DFT results

Calculations on Nb4MnFeGe (space group P2/m, #10) with DFT-r2SCAN yield a formation energy from the elements of -0.20 eV per atom.

With r²SCAN+U, we obtain for AlGeTaO6 (space group P2/c, #13) a net spin moment of 0.00 Bohr magnetons per atom.

Calculations on SrCuAsF7 (space group P21/c) with DFT-r2SCAN yield a crystal density of 3.86 g/cm^3, a signed distance to the hull of all other phases (positive above) of 25 meV atom⁻¹ and a cohesive energy of 4.19 eV per atom.

Calculations on LaRhSe (space group P2_13, #198) with r²SCAN+rVV10 yield a net spin moment of 0.00 Bohr magnetons per atom.